| crystal | symmetry | system | theory | remark | result |
|---|---|---|---|---|---|
| ScCp2Cl* + Al(CH₃)₂* → ScCp2* + Al(CH₃)₂Cl* on the Al/Sc-terminated Al₃Sc(111) surface | - | - | RPBE//rev-vdW-DF2 | the saddle is only one stage's, and another may be higher; DFT didn't follow the whole path | activation energy Ea (reference: reactants adsorbed separately) 0.69 eV |
| low-density amorphous InGaZnO₄ (5.24 g/cm³) | - | Zn atom (bonded to 4 O at 1.88 to 2.37 Å), defect-free, quenched sample 7 | HSE06 on r2SCAN geometries | such values missed their lab check; a learned potential made the glass | C_Q(⁶⁷Zn) 50.0 MHz |
| B4 AlN with 8.33% P occupancy of the anion site | - | stress-free, Al48P4N44 cell | LDA | not checked against measurements | a-axis lattice constant 3.149 Å; unit-cell dimension along the c axis 5.037 Å |
| isolated neutral V–Zr diatomic system | - | lowest electronic state found, positive if the Zr end is positive | scalar-relativistic r2SCAN | - | μ at 0.6 Å separation -3.12 D; μ at 0.7 Å separation -3.10 D; μ at 0.8 Å separation -0.74 D; μ at 0.9 Å separation 0.55 D; μ at 1 Å separation 0.42 D; μ at 1.1 Å separation 0.33 D |
| 4H-SiC(0001), with one H on each top Si atom, after adsorbing 2.0 O per nm² | - | 0.98 nm² cell | RPBE//r2SCAN+rVV10 | a rebuilt layer, which a real surface needn't reach; on the hexagonally stacked one of this polytype's two terraces; r2SCAN+rVV10 missed its lab check on level shifts | vacuum-level shift ΔE_vac from the unmodified surface, with the slab-interior potential as reference -0.28 eV |
| reaction Ru(chd)(CO)3* → Ru(cyclo[CH2CHCHCHCHCH])(CO)3* + H* on Ru(0001) precovered with 10.1 O per nm² | - | 1.59 nm² cell, chd: 1,3-cyclohexadiene | optB88-vdW//rev-vdW-DF2 | the same calculation in rev-vdW-DF2 missed its lab check on clean surfaces' barriers | activation barrier relative to the adsorbed reactant 0.78 eV; reverse barrier referenced to the products adsorbed separately 0.83 eV; ETS relative to the gas-phase reactant -0.45 eV |
| aqueous conversion of [Cu(CH2N5)2(H2O)3] (square pyramidal, doublet, ligand bound by 2 ring N) to [Cu(CH2N5)2(H2O)2] (square planar, doublet, ligand bound by 2 ring N) | - | balanced by liquid water; ligand, in any protonation state: 5-aminotetrazolate | r2SCAN-D4/SMD//B3LYP-D4 with no outer waters | not checked against measurements | standard Gibbs free energy change at 25 °C 9.2 kJ/mol |
| Si(110), with one H on each top Si atom, after replacing 2.4 H per nm² by Br | - | 1.25 nm² cell | HSE06//r2SCAN+rVV10 | r2SCAN+rVV10 missed its lab check on level shifts | valence band edge of the top half of the slab, referenced to the vacuum level -5.54 eV; local LUMO energy in the slab's upper half (vacuum level as zero) -3.90 eV |
| Si₀.₅Ge₀.₅(100)-(2×1), with one H on each dimer atom | - | etch step (*Si)2(*SiH)GeH + Cl2(g) → (*Si)2GeHCl + *SiHCl (Cl2 breaking the Ge-Si dimer bond), at a site where one Ge atom starts bonded to H at 1.54, Si at 2.40, Si at 2.41, Si at 2.44 Å, 1.22 nm² cell | r2SCAN+rVV10 | one random arrangement of the alloy | germanium-chlorine distance in the transition-state geometry, for the bond that forms 2.70 Å; silicon-chlorine distance in the transition-state geometry, for the bond that forms 4.59 Å; Cl-Cl distance at the transition state, a bond that the reaction breaks 2.28 Å; germanium-silicon distance in the transition-state geometry, for the bond that breaks 2.75 Å; lower bound on the imaginary-mode wavenumber of the transition state 121 1/cm |
| OsI₂ + I⁺ + 2e⁻ channel in the electron ionization of gas-phase OsI₃ | - | - | PBE0-D3(BJ)//ωB97X-D3(BJ) | not checked against measurements; includes a large, rough spin-orbit shift | thermochemical threshold at 0 K 12.63 eV |
| bare TiN(100) | - | C atom (bonded to H, C and N; one of 2 alike) of intact adsorbed 1,3-dimethylimidazol-2-ylidene, coverage 0.86 per nm² | RPBE ΔSCF on r2SCAN+rVV10 geometries | its lab check passed, but had no case like this; the hole is probably overscreened in this small cell; a charge-transfer final state, so the main line may lie higher | C 1s BE (vs. EF, one-point calibration to experiment) 286.49 eV |
| one Zr atom on free-standing graphene with a trivacancy | - | where it lands | r2SCAN+rVV10 | - | electrons lost by Zr according to Bader charge analysis 2.08 e; Hirshfeld magnetic moment of Zr 0.00 μB; total magnetic moment 0 μB; shortest Zr–C distance d_min 2.10 Å |
| beta-Si₃N₄ | P6₃/m | B–C complex (BSi–CN), charge +1, C1 symmetry, local vibrational mode: the 3rd highest of 3, in a phonon gap | RPBE at r2SCAN's lattice | its lab check passed, but had no case like this | harmonic vibrational frequency 818 1/cm |
| a-In-Zn-O (cation ratio In:Zn = 1:3) | - | Zn atom (neighbours O at 1.95, 1.99, 2.03 and 2.11 Å; nearest metal Zn at 2.89 Å; 2.04 Å from the defect) at an O vacancy (charge +2; the missing O was bonded to 1 In and 4 Zn; nearest metals Zn at 2.0 Å, Zn at 2.0 Å, In at 2.3 Å, Zn at 2.8 Å and Zn at 2.9 Å) | LAK ΔSCF on r2SCAN geometries | not checked against measurements; a learned potential made the glass; without the cell's charged background, about 0.2 eV higher per unit of positive charge | ΔBE(Zn 2p) relative to the Zn mean in the defect-free film 0.59 eV |
| clean (110) facet of Mo | - | trimethylgallium adsorbed on a full inhibitor layer of (dimethylamino)trimethylsilane (bound by SiMe3(NMe2) → SiC5H14N* + ½ H2; 2.0 per nm²), 1.54 nm² cell | r2SCAN+rVV10 | it binds more strongly between the inhibitors | closest approach of the molecule's Ga to any inhibitor H atom 2.35 Å; Ga height of the precursor above the pristine layer's top heavy atom 0.7 Å; Q_Bader(adsorbate) -0.02 e |
| otherwise uncovered (110) surface of GaAs | - | reaction AsH3(g) + CH3* → AsH2* + CH4(g) (exchange with a surface group; the molecule's H atom bonds to the surface group's C atom, and the rest of the molecule stays on the surface) at a surface Ga atom, a neighbouring As bears H, 1.35 nm² cell | transition-state theory on ωB97M-V//r2SCAN+rVV10 | not checked against measurements; the barrier may be largely the molecule's release from another site | log10 of the number of barrier crossings per second per free site from the gas at 1 Torr, 400 °C -8.5; log10 of the number of barrier crossings per second per free site from the gas at 1 Torr, 550 °C -6.5; log10 of the number of barrier crossings per second per free site from the gas at 1 Torr, 700 °C -5.2; log10 k_ads→TS (k in s⁻¹) at 400 °C -3.4; log10 k_ads→TS (k in s⁻¹) at 550 °C -0.6; log10 k_ads→TS (k in s⁻¹) at 700 °C 1.3 |
| breithauptite (NiSb) | P6₃/mmc | r2SCAN structure | r2SCAN+SOC | - | ρ₀λ product along a (constant mean free path approximation) 10.0 ×10⁻¹⁶ Ω m²; resistivity–mean free path product for transport along c, constant-λ approximation 10.7 ×10⁻¹⁶ Ω m²; ρλ (constant λ, from direction-averaged σ) 10.2 ×10⁻¹⁶ Ω m² |
| aqueous reaction Si(OH)₃-NHSiF₃ + F⁻ (Si–N cleavage, SiN_x cluster model) | - | 3 further explicit waters, etchant at 1 mol/L, associative path | r2SCAN-D4/SMD//B3LYP-D4 | this method missed its lab check; ωB97M-V's Si-N barriers are far below those from measured etch rates | activation free energy at 25 °C (largest rise from the reactants or any earlier minimum) 67.8 kJ/mol; decadic logarithm of the Eyring–Polanyi rate per bond in s⁻¹ at 25 °C with etchant at 1 mol dm⁻³ 0.9 |
| dissociative attachment process e + GeH₃(NCO) → H + GeH₂(NCO)⁻ in the gas phase | - | - | PBE0-D3(BJ)//ωB97X-D3(BJ) | not checked against measurements | thermochemical threshold at 0 K 1.06 eV |
| ferroelectric LiNbO₃ | - | substitutional In on the Li site (InLi), with the pure elements as reservoirs | r2SCAN with HSE06 band edges | not checked against measurements | formation energy for EF in the middle of the band gap 0.35 eV; stable charge state q at midgap EF 2 e |
| α-Ge | - | substitutional O atom (OGe), net spin 1 μB at charge -1 and 0 μB at charge -2 | r2SCAN | it has rearranged away from the named sites; such barriers missed their lab check, and real ones can be far lower | classical activation energy for electron capture at charge -1, from the CC diagram 0.02 eV; Marcus electron-capture barrier, q = -1 0.02 eV; Marcus barrier for hole capture in charge state -2 0.24 eV |
| the gas-phase dissociative ionization e⁻ + Si2Me6 → SiMe2(SiMe3)⁺ + CH3 + 2 e⁻ | - | - | r2SCAN-D4//ωB97X-D3(BJ) | not checked against measurements | thermochemical threshold at 0 K 9.59 eV |
| amorphous In-Ga-Zn-O (In:Ga:Zn = 1:4:1) | - | Ga atom (bonded to 5 O; to 4 O without the defect; 3.86 Å from the defect) at interstitial H (charge +1; as a hydroxyl; nearest metals Ga at 2.3 Å, Zn at 2.5 Å, Ga at 2.5 Å, Ga at 2.5 Å and Zn at 2.8 Å) | HSE06 on r2SCAN geometries | such values missed their lab check; a learned potential made the glass | C_Q(⁷¹Ga) 10.8 MHz |
| isolated neutral Mo–Te diatomic system | - | lowest electronic state found, head-on collision, by centre-of-mass energy | scalar-relativistic r2SCAN | not checked against measurements | distance of closest approach at 1000 eV 0.707 Å; distance of closest approach at 3000 eV 0.507 Å |